Calculated properties

## HfSSe (space group Cm), sheet, 2 layers
DFT-r2SCAN results
ionisation energy: 5.98 eV

## SnGe2Si3N8 (space group Pm), Al substituting for Si (site 1 of 3), 1 in 6
r2SCAN+rVV10 results
net spin magnetisation per cell: 1 μ_B
largest atomic spin magnetic moment: 0.240 μ_B

## NbO8ScSi2 (space group I-4m2), substitutional gallium impurity at the silicon site (Ga_Si) (site 2 of 2), substitution level 1/6
DFT-PBE results
remark: doubtful: the moment doesn't fit the electron count, so bands are partly filled on this k-mesh
net spin magnetisation per cell: 0.614 μ_B
largest atomic spin magnetic moment: 0.041 μ_B

## SnSiO4 (space group I-4), Bi substituting for Si, 1 in 5
DFT-PBEsol results
a: 5.390 Å
c-axis length: 7.832 Å
⟨d_NN⟩ (dopant site, 4-fold coordination): 2.095 Å
ΔV_atom/V_atom: 6.375 %

## C3Nb2Ta2 (space group R3m), substitutional vanadium impurity at the tantalum site (3-fold site), substitution level 1/8
DFT-PBEsol results
near-Fermi-level density of states (DOS, window half-width ≈ 0.4 eV): 0.384 states/eV per atom

## B2 CoGa (110) (space group Pm-3m), slab thickness = 8.1 Å
DFT-PBEsol results
near-Fermi-level density of states (DOS, window half-width ≈ 0.2 eV): 0.822 states/eV per atom

## thortveitite (O7Sc2Si2) (space group C2/m), (110) face, slab thickness = 5.1 Å
DFT-PBE results
calculated VBM–CBM gap: 3.60 eV

## As3Ca4In4Sb (space group R3m), neutral arsenic vacancy defect (Vac_As), supercell of 24 atoms
RPBE results
calculated highest occupied to lowest unoccupied eigenvalue gap: 0.000 eV

## Li5O5Sb (space group C2/m), neutral hydrogen interstitial defect (H_i), supercell of 44 atoms
r2SCANh results
calculated largest gap near E_F: 3.503 eV
calculated highest occupied to lowest unoccupied eigenvalue gap: 0.000 eV

## wurtzite CSi, neutral hydrogen interstitial defect (H_i), Si-rich limit, 48-atom supercell
DFT-PBE results
remark: doubtful: it includes the strain energy of another functional's geometry
formation energy E_f: 2.82 eV

## C54 Si2Ti (010) (space group Fddd), slab thickness = 8.2 Å
DFT-PBE results
near-Fermi-level density of states (DOS, window half-width ≈ 0.2 eV): 0.542 states/eV per atom

## chalcopyrite CuGaSe2 (110) (space group I-42d), slab thickness = 7.9 Å
WC results
ionisation energy: 5.18 eV

## Ge3Si3N8 (space group P-6), neutral N vacancy (next to 3 Si), 28-atom cell
DFT-PBEsol results
remark: doubtful
net spin magnetisation per cell: 0.999 μ_B

## Cd2PCl (space group P3m1)
HSE03 results
calculated VBM–CBM gap: 0.00 eV

## hexagonal close-packed Ni (10-10), slab thickness = 8.6 Å
DFT-PBE results
magnetic moment per atom: 0.68 μB/atom

## AlRu2Ta (space group P4/mmm), substitutional molybdenum impurity at the tantalum site (Mo_Ta), substitution level 1/8
DFT-PBE results
substitutional energy: 1.49 eV